formula & system & functional & remark & result \\
\hline
InGaZnO4 (amorphous) & O atom (neighbours Ga at 1.85 Å (which has 4 O), Zn at 2.05 Å (5 O), In at 2.16 Å (5 O), Zn at 2.23 Å (4 O)), sample 4, generated by quenching, no defect introduced, smeared by 1 eV, energy axis anchored to the peak position measured for ZnO & r2SCAN with a full core hole & not checked against measurements; a learned potential made the glass & oxygen K-edge photoabsorption cross section at peak 1 of 2 1.32 Mb; absolute height of the 2nd of 2 peaks in the oxygen K-edge absorption spectrum 0.48 Mb \\
amorphous indium zinc oxide with an atomic In:Zn ratio of 1:3 & O atom (neighbours Zn at 1.98 Å (which has 4 O), Zn at 2.00 Å (4 O), Zn at 2.06 Å (4 O), Zn at 2.09 Å (4 O)), sample 1, generated by quenching, no defect introduced, smeared by 1 eV, energy axis anchored to the peak position measured for ZnO & r2SCAN with a full core hole & not checked against measurements; a learned potential made the glass & oxygen K-edge photoabsorption cross section at peak 1 of 3 1.19 Mb; absolute height of the 2nd of 3 peaks in the oxygen K-edge absorption spectrum 0.60 Mb; σ_abs at the 3rd of 3 O K-edge peaks 0.43 Mb \\